Relaxed structures from a DFT study of C on P's site at the In core of the 30° Shockley partial in InP (F-43m)

They can include metastable forms and reference structures, such as a clean host or a free molecule. Learned potentials proposed many of the starting structures, and made any amorphous part.

The defect in the dipole's cell (CIn288P287), relaxed in r2SCAN:
576
Lattice="22.3452 -20.4671 0.9988 21.172 20.4671 -0.9253 0 0 16.707" pbc="T T T"
P 13.005 9.792 -0.402
P 27.517 9.779 -0.254
In 15.43 10.643 -0.282
In 29.917 10.634 -0.343
P 15.458 13.211 -0.268
P 17.898 6.391 -0.225
P 25.15 6.376 -0.188
In 20.317 7.229 -0.187
In 27.555 7.225 -0.249
P 20.286 9.786 -0.208
In 22.7 10.63 -0.201
P 22.699 13.187 -0.167
In 17.886 14.048 -0.183
In 25.106 14.036 -0.2
P 22.818 2.97 -0.098
In 17.974 3.838 -0.149
In 25.221 3.821 -0.115
P 17.954 16.609 -0.098
P 25.128 16.592 -0.119
In 20.38 17.475 -0.069
In 15.863 0.444 0.04
In 22.952 0.417 0.033
P 13.524 -0.478 0.143
In 20.705 -2.981 0.174
In 13.55 -3.033 0.294
In 27.991 -2.983 0.255
P 30.526 -7.23 0.399
P 32.979 -3.749 0.397
In 11.178 -6.565 0.483
In 32.945 -6.334 0.495
P 11.227 -4.05 0.495
P 8.742 -7.291 0.619
In 6.347 -3.008 0.737
In 35.417 -2.921 0.84
P 6.388 -0.444 0.868
In 4.054 0.469 0.984
P 42.922 -0.43 1.077
In 40.524 0.436 1.129
P 35.594 -0.383 1.225
P 4.399 3.003 1.239
In 6.854 3.832 1.304
P 6.918 6.389 1.42
In 35.906 3.883 1.509
P 35.963 6.437 1.545
P 9.972 -0.636 1.635
P 33.494 3.137 1.611
In 9.357 7.204 1.619
P 11.892 2.923 1.72
In 31.165 7.257 1.681
P 31.14 9.809 1.723
In 11.793 10.668 1.669
In 14.304 3.826 1.849
P 14.245 6.384 1.767
P 28.772 6.388 1.831
P 16.652 9.793 1.817
In 26.315 10.628 1.842
In 28.867 3.833 1.88
P 21.531 6.38 1.91
In 16.669 7.232 1.852
In 23.943 7.225 1.9
P 23.907 9.781 1.885
In 19.074 10.635 1.878
P 19.089 13.196 1.908
P 26.306 13.184 1.875
In 21.506 14.047 1.929
P 31.26 -0.45 2.016
P 19.192 2.979 1.962
P 26.46 2.977 1.965
In 21.605 3.824 1.982
P 21.561 16.606 2.015
In 23.974 17.471 1.994
P 24.177 -0.439 2.128
In 12.244 0.412 2.145
In 19.358 0.43 2.142
In 26.57 0.425 2.106
In 21.908 -16.618 2.232
P 16.956 -0.424 2.189
P 19.49 -17.474 2.264
P 21.995 -14.061 2.327
In 24.413 -13.212 2.337
In 21.994 -6.39 2.341
P 21.93 -3.835 2.267
In 17.105 -2.977 2.301
In 24.342 -2.991 2.279
In 33.5 0.691 2.308
In 17.19 -13.188 2.391
P 24.439 -10.652 2.37
P 17.2 -10.635 2.422
In 19.608 -9.79 2.373
In 26.861 -9.811 2.418
P 19.583 -7.235 2.358
P 26.853 -7.25 2.389
In 14.754 -6.402 2.446
P 14.712 -3.845 2.408
P 29.229 -3.842 2.369
In 31.643 -2.951 2.411
In 29.273 -6.401 2.467
In 9.962 -3.101 2.478
P 31.725 -10.686 2.564
In 12.374 -9.814 2.565
P 12.358 -7.265 2.608
P 34.162 -7.22 2.607
In 7.537 -6.44 2.716
In 36.596 -6.399 2.818
P 7.559 -3.888 2.776
In 7.817 0.428 2.803
P 36.658 -3.837 2.902
In 39.104 -3.005 3.002
P 2.96 -0.436 3.089
In 0.571 0.44 3.136
P 39.356 -0.454 3.212
In 36.971 0.389 3.296
P 8.128 2.928 3.377
P 37.089 2.966 3.558
In 10.589 3.723 3.748
P 10.581 6.309 3.729
In 34.78 7.276 3.651
In 32.389 3.984 3.77
P 32.355 6.51 3.79
In 12.999 7.211 3.837
P 13.005 9.786 3.775
In 29.936 10.644 3.824
In 27.567 7.235 3.923
P 27.531 9.79 3.92
In 15.43 10.633 3.898
P 15.457 13.198 3.916
P 15.531 2.974 3.975
P 30.049 2.97 3.976
In 17.958 3.822 4.034
In 25.242 3.825 4.047
P 17.89 6.381 3.954
P 25.162 6.38 3.986
In 20.31 7.226 3.991
P 20.286 9.786 3.969
In 22.702 10.636 3.976
P 22.712 13.197 4.009
In 17.882 14.04 4.001
In 25.124 14.053 3.977
P 22.837 2.975 4.075
P 17.945 16.599 4.094
P 25.185 16.615 4.057
In 20.366 17.465 4.115
P 27.747 -0.45 4.224
P 20.594 -0.432 4.22
In 15.665 0.428 4.239
In 22.988 0.424 4.212
In 30.134 0.397 4.152
P 23.112 -17.47 4.317
In 25.538 -16.613 4.331
In 18.308 -16.619 4.377
P 25.622 -14.056 4.429
In 20.794 -13.204 4.423
P 23.207 -7.241 4.437
In 18.381 -6.389 4.449
P 18.323 -3.835 4.383
P 25.564 -3.846 4.386
In 20.724 -2.984 4.352
In 27.98 -2.995 4.43
P 13.225 -0.433 4.37
P 18.385 -14.059 4.464
In 28.049 -13.212 4.499
P 20.811 -10.645 4.46
P 28.087 -10.648 4.517
In 16.004 -9.792 4.522
In 23.225 -9.799 4.456
P 15.978 -7.242 4.518
In 25.625 -6.403 4.466
P 32.987 -3.73 4.55
In 13.478 -2.983 4.475
P 13.605 -10.65 4.618
In 30.515 -9.801 4.632
P 30.531 -7.225 4.572
In 11.115 -6.356 4.669
In 32.948 -6.318 4.664
P 11.059 -3.765 4.688
P 8.738 -7.268 4.793
In 6.432 -3.002 4.907
In 35.454 -2.973 4.998
P 6.724 -0.441 4.997
In 4.278 0.428 5.131
In 33.6 0.674 5.122
P 42.884 -0.442 5.274
In 40.504 0.437 5.335
P 35.84 -0.468 5.433
P 4.43 2.983 5.406
In 6.873 3.815 5.46
P 6.927 6.378 5.583
In 35.953 3.913 5.661
P 35.982 6.456 5.732
In 9.36 7.203 5.787
In 11.791 10.669 5.842
P 11.841 2.887 5.926
P 33.567 3.119 5.865
P 14.231 6.361 5.948
In 31.15 7.291 5.899
P 31.136 9.833 5.913
In 14.274 3.795 6.037
In 28.834 3.835 6.046
P 28.768 6.391 6.011
In 16.657 7.22 6.029
P 16.647 9.784 5.998
In 26.316 10.621 6.017
P 19.203 2.981 6.134
P 21.534 6.38 6.083
In 23.945 7.222 6.073
P 23.907 9.778 6.06
In 19.07 10.63 6.055
P 19.09 13.191 6.088
P 26.301 13.175 6.056
In 21.507 14.047 6.104
P 31.499 -0.369 6.238
P 26.441 2.973 6.151
In 21.617 3.825 6.153
P 21.566 16.607 6.189
In 23.979 17.48 6.155
P 16.975 -0.431 6.287
P 24.177 -0.439 6.325
In 19.37 0.431 6.279
In 26.57 0.422 6.304
In 21.919 -16.611 6.417
P 19.507 -17.474 6.456
P 21.997 -14.053 6.506
In 24.412 -13.198 6.516
P 24.444 -10.639 6.547
P 19.585 -7.23 6.543
In 21.996 -6.389 6.523
P 14.713 -3.852 6.535
P 21.931 -3.833 6.455
P 29.262 -3.816 6.536
In 17.105 -2.983 6.457
In 24.343 -2.991 6.46
In 17.213 -13.179 6.566
P 17.206 -10.627 6.608
In 19.614 -9.785 6.554
In 26.867 -9.798 6.597
P 26.865 -7.235 6.565
In 14.76 -6.406 6.604
In 29.289 -6.382 6.638
In 31.678 -2.906 6.571
In 12.101 0.401 6.565
P 31.725 -10.687 6.738
In 12.379 -9.819 6.697
P 12.362 -7.272 6.696
P 34.159 -7.219 6.779
In 7.534 -6.463 6.905
In 9.926 -3.099 6.916
In 36.597 -6.416 7.004
P 7.529 -3.913 6.996
P 36.657 -3.855 7.093
In 39.097 -3.001 7.19
P 2.988 -0.424 7.188
In 7.676 0.447 7.228
In 0.592 0.441 7.274
P 39.348 -0.449 7.433
In 36.988 0.47 7.501
P 8.084 2.966 7.577
P 9.928 -0.628 7.743
P 37.108 3.015 7.738
In 34.776 7.3 7.832
In 10.558 3.744 7.942
P 10.572 6.324 7.908
In 32.379 3.931 7.972
P 32.368 6.47 7.973
In 12.995 7.216 8.013
P 13.004 9.792 7.95
In 29.922 10.623 8.023
P 15.56 2.978 8.147
P 17.897 6.392 8.129
In 27.557 7.223 8.106
P 20.286 9.786 8.146
P 27.519 9.776 8.1
In 15.431 10.635 8.08
P 15.459 13.202 8.105
P 30.025 3.007 8.16
In 17.973 3.839 8.203
In 25.237 3.822 8.238
P 25.153 6.376 8.167
In 20.316 7.23 8.165
In 22.7 10.63 8.15
P 22.699 13.187 8.187
In 17.887 14.045 8.179
In 25.106 14.035 8.153
P 25.128 16.591 8.235
In 30.202 0.464 8.276
P 22.83 2.972 8.258
P 17.954 16.607 8.275
In 20.381 17.474 8.294
P 20.551 -0.425 8.403
P 27.824 -0.436 8.39
In 15.86 0.444 8.392
In 22.957 0.42 8.395
P 23.119 -17.471 8.499
In 25.548 -16.615 8.497
In 20.708 -2.978 8.53
P 13.522 -0.479 8.496
In 18.342 -16.606 8.568
P 25.625 -14.057 8.597
P 18.395 -14.049 8.646
In 20.803 -13.197 8.605
P 20.82 -10.64 8.638
In 23.234 -9.793 8.636
P 23.219 -7.235 8.614
In 18.367 -6.382 8.628
In 25.637 -6.393 8.642
P 18.301 -3.826 8.562
P 25.584 -3.834 8.561
In 13.549 -3.033 8.648
In 28.004 -2.988 8.597
In 28.055 -13.224 8.667
P 28.087 -10.656 8.692
In 15.99 -9.784 8.7
P 15.959 -7.229 8.698
P 30.525 -7.23 8.748
P 32.966 -3.747 8.725
P 13.579 -10.616 8.796
In 30.514 -9.807 8.808
In 11.178 -6.566 8.837
In 32.944 -6.338 8.841
P 11.226 -4.051 8.848
P 8.743 -7.299 8.976
In 6.347 -3.009 9.089
In 35.414 -3.002 9.165
P 6.388 -0.445 9.224
In 4.054 0.469 9.343
P 35.721 -0.446 9.546
P 42.936 -0.433 9.455
In 40.544 0.44 9.524
P 4.399 3.004 9.595
In 6.854 3.832 9.658
P 6.917 6.39 9.774
In 33.558 0.699 9.942
In 35.972 3.916 9.852
P 35.971 6.458 9.907
P 9.972 -0.636 9.989
In 9.357 7.204 9.973
In 11.793 10.668 10.021
P 11.892 2.923 10.072
P 33.549 3.174 10.124
P 14.244 6.385 10.12
In 31.17 7.247 10.096
P 31.143 9.801 10.098
In 14.303 3.826 10.201
P 28.77 6.397 10.195
In 16.669 7.231 10.207
P 16.653 9.792 10.178
P 23.906 9.782 10.237
In 19.074 10.634 10.233
In 26.314 10.627 10.195
P 26.307 13.183 10.227
P 19.19 2.98 10.313
P 26.458 2.977 10.334
In 21.602 3.826 10.33
In 28.854 3.849 10.268
P 21.529 6.38 10.261
In 23.94 7.227 10.252
P 19.091 13.194 10.267
In 21.507 14.045 10.285
In 23.976 17.469 10.35
P 21.564 16.604 10.375
P 16.952 -0.424 10.542
P 24.202 -0.434 10.482
P 31.391 -0.419 10.452
In 12.243 0.412 10.498
In 19.352 0.43 10.494
In 26.601 0.427 10.462
In 21.919 -16.614 10.604
P 21.939 -3.83 10.622
In 24.352 -2.987 10.634
P 19.501 -17.471 10.659
P 21.999 -14.056 10.687
In 17.205 -13.179 10.744
In 24.418 -13.207 10.693
P 24.444 -10.646 10.726
In 19.613 -9.785 10.727
P 19.588 -7.23 10.712
P 26.862 -7.238 10.743
In 22 -6.386 10.695
P 29.251 -3.822 10.72
In 17.104 -2.977 10.655
P 17.204 -10.628 10.776
In 26.866 -9.802 10.772
In 14.754 -6.403 10.801
In 29.285 -6.391 10.818
P 14.711 -3.846 10.762
In 9.963 -3.101 10.831
In 31.679 -2.973 10.774
P 31.724 -10.684 10.918
In 12.376 -9.817 10.92
P 12.358 -7.269 10.962
P 34.158 -7.218 10.959
In 7.536 -6.439 11.068
P 7.56 -3.887 11.128
In 36.589 -6.393 11.183
In 7.82 0.429 11.156
P 36.632 -3.82 11.277
In 39.081 -2.996 11.36
P 2.964 -0.437 11.451
In 0.577 0.44 11.508
P 39.282 -0.435 11.578
In 36.925 0.507 11.681
P 8.131 2.93 11.729
P 37.035 3.041 11.976
In 34.771 7.271 12.029
In 10.591 3.724 12.101
P 10.583 6.31 12.083
P 13.005 9.789 12.129
P 32.377 6.417 12.171
In 13 7.212 12.19
In 29.93 10.655 12.183
P 15.53 2.974 12.328
P 17.89 6.379 12.308
P 25.155 6.384 12.34
In 20.309 7.225 12.344
In 27.558 7.241 12.287
P 20.288 9.784 12.323
P 27.527 9.795 12.275
In 15.429 10.641 12.255
In 22.702 10.635 12.329
P 15.452 13.21 12.277
In 25.126 14.052 12.33
P 22.825 2.974 12.426
P 30.06 3.019 12.368
In 17.957 3.821 12.386
In 25.224 3.831 12.403
In 32.473 3.871 12.431
P 22.715 13.195 12.363
In 17.88 14.048 12.354
P 17.935 16.61 12.446
P 25.189 16.614 12.41
In 30.162 0.484 12.54
In 20.361 17.467 12.468
P 20.589 -0.434 12.568
P 27.8 -0.441 12.575
In 15.663 0.428 12.593
In 22.981 0.424 12.553
P 23.119 -17.471 12.685
In 25.544 -16.611 12.69
P 18.322 -3.838 12.736
P 25.581 -3.835 12.74
In 20.723 -2.986 12.704
P 13.223 -0.433 12.723
In 18.286 -16.607 12.761
P 18.38 -14.051 12.824
P 25.623 -14.054 12.786
In 20.792 -13.201 12.781
P 20.811 -10.642 12.815
In 23.227 -9.795 12.811
P 23.213 -7.236 12.791
In 18.379 -6.392 12.803
In 25.633 -6.395 12.821
In 13.478 -2.983 12.829
In 28.001 -2.991 12.789
In 28.049 -13.211 12.854
P 28.086 -10.646 12.872
In 16.001 -9.799 12.879
P 15.976 -7.248 12.872
P 30.524 -7.225 12.929
P 32.964 -3.751 12.922
P 13.601 -10.656 12.973
In 30.513 -9.802 12.987
In 11.115 -6.356 13.023
In 32.944 -6.341 13.025
P 11.059 -3.765 13.041
P 8.736 -7.26 13.147
In 6.434 -3.001 13.259
P 6.731 -0.44 13.35
In 35.391 -2.932 13.355
In 4.287 0.429 13.486
P 42.852 -0.438 13.628
P 35.605 -0.361 13.717
In 40.466 0.442 13.694
P 4.438 2.983 13.761
In 6.879 3.816 13.814
P 6.929 6.38 13.937
In 35.662 3.855 14.071
P 35.943 6.409 14.099
In 9.363 7.205 14.141
In 33.533 1.016 14.23
C 33.562 3.164 14.225
In 31.164 7.289 14.248
In 11.794 10.669 14.198
P 11.843 2.888 14.28
P 14.231 6.362 14.302
P 16.649 9.784 14.349
P 31.134 9.831 14.259
In 14.275 3.796 14.391
In 28.803 3.843 14.438
P 21.53 6.379 14.437
P 28.769 6.399 14.364
In 16.658 7.22 14.383
In 23.941 7.223 14.429
P 23.905 9.778 14.414
In 19.071 10.63 14.407
In 26.313 10.623 14.372
P 19.092 13.192 14.436
P 26.3 13.177 14.41
P 19.197 2.979 14.487
P 26.417 2.973 14.5
In 21.608 3.824 14.506
In 21.509 14.047 14.455
P 21.568 16.606 14.537
In 23.981 17.479 14.506
P 16.973 -0.433 14.639
P 31.453 -0.364 14.631
In 19.367 0.429 14.629
In 26.55 0.422 14.636
P 24.163 -0.444 14.661
P 19.495 -17.473 14.82
In 21.91 -16.609 14.775
P 21.929 -3.839 14.806
In 17.104 -2.985 14.81
In 24.34 -2.995 14.813
P 21.993 -14.053 14.862
In 17.174 -13.212 14.927
In 24.41 -13.196 14.87
P 24.444 -10.638 14.901
In 19.599 -9.799 14.908
P 19.579 -7.241 14.896
P 26.869 -7.229 14.921
In 21.991 -6.395 14.876
P 14.712 -3.854 14.888
P 29.271 -3.799 14.904
In 12.104 0.403 14.92
P 17.191 -10.652 14.962
In 26.867 -9.794 14.952
P 12.361 -7.272 15.049
In 14.759 -6.408 14.957
In 29.293 -6.373 15
In 31.701 -2.925 14.97
P 31.727 -10.685 15.091
In 12.377 -9.819 15.053
P 34.159 -7.219 15.139
In 7.531 -6.454 15.258
P 7.529 -3.907 15.349
In 9.927 -3.099 15.27
In 36.585 -6.375 15.352
P 36.623 -3.802 15.443
In 39.075 -2.99 15.538
P 2.987 -0.424 15.535
In 0.59 0.44 15.616
In 7.68 0.447 15.582
P 39.247 -0.431 15.765
In 36.864 0.477 15.877
P 8.087 2.967 15.931
P 9.931 -0.627 16.097
P 37.028 3.024 16.069
In 32.501 3.854 16.069
In 34.753 7.301 16.184
In 10.561 3.744 16.296
P 10.574 6.325 16.262
P 32.371 6.416 16.293
In 12.996 7.216 16.367
P 15.561 2.978 16.501
P 30.081 3.028 16.48
In 30.116 0.489 16.645
P 27.757 -0.439 16.727
P 23.124 -17.473 16.845
In 25.551 -16.614 16.847
P 20.546 -0.429 16.753
In 18.271 -16.612 16.903
P 25.625 -14.057 16.95
P 18.299 -3.829 16.914
P 25.575 -3.84 16.914
P 18.378 -14.057 17
In 20.787 -13.205 16.957
In 28.056 -13.224 17.02
P 28.088 -10.657 17.045
P 20.812 -10.647 16.99
In 23.226 -9.799 16.988
P 23.213 -7.241 16.968
In 18.365 -6.386 16.981
In 25.63 -6.397 16.996
In 15.986 -9.789 17.054
P 15.957 -7.234 17.051
P 13.575 -10.616 17.152
In 30.514 -9.807 17.161
